First-principles data

* tetragonal ThGeSe (No. 139), Ga incorporated on the Ge sublattice (GaGe), sublattice concentration 1/10: PET-MAD-S 1.6 (machine-learned potential) substitution energy 0.52 eV